At the r²SCAN+rVV10 level, TiMnTe4 (space group P-3m1) (ε_biax = +3% in the (0001) plane) shows a total magnetic moment per atom of 0.52 μB/atom.

At the DFT-PBEsol level, HfV2Te4 (space group C2/m) (remark: not the ground state) shows a total magnetic moment per atom of 0.59 μB/atom.

According to DFT (r2SCAN), Cs2FeF5 (space group P4/mmm) (fixed Rb2FeF5 cell) has a total magnetic moment per atom of 0.00 μB/atom.

According to DFT (r2SCAN), Ni3Cu (space group Pmm2) has a total magnetic moment per atom of 0.47 μB/atom.

According to WC, HfTi2CrC4 (space group C2/m) has a total magnetic moment per atom of 0.18 μB/atom.

At the r²SCAN-L level, Mn2AlSi (space group I4/mmm) (moments aligned ferromagnetically) shows a total magnetic moment per atom of 1.04 μB/atom.

At the MS-PBEl level, Mn2FePtPd2 (space group P4mm) (remark: not the ground state) shows a total magnetic moment per atom of 2.10 μB/atom.

At the OFR2 level, FeAuPdMn (space group I-4m2) shows a total magnetic moment per atom of 0.23 μB/atom.

At the r²SCAN+rVV10 level, Pt2NiCo3 (space group C2/m) shows a total magnetic moment per atom of 1.19 μB/atom.

According to DFT (r2SCAN), HfNi7 (space group P-6m2) has a total magnetic moment per atom of 0.29 μB/atom.

At the N12 level, Ti2Co3Cu2 (space group R3m) shows a total magnetic moment per atom of 0.37 μB/atom.

At the hybrid DFT (HSE06) level, KTlInTiCl6 (space group R3) (+2% biaxial strain parallel to (11-20), zero out-of-plane strain) shows a total magnetic moment per atom of 0.10 μB/atom.

At the DFT (r2SCAN) level, MnBAsO (space group Pmc21) shows a total magnetic moment per atom of 0.00 μB/atom.

According to WC, a sheet of TiCl3 has a total magnetic moment per atom of 0.25 μB/atom.

At the hybrid DFT (HSE06) level, BaErP2O8 (space group P-3m1) shows a total magnetic moment per atom of 0.33 μB/atom.

According to DFT-PBEsol, Mn7Co (space group R-3m) has a total magnetic moment per atom of 1.16 μB/atom.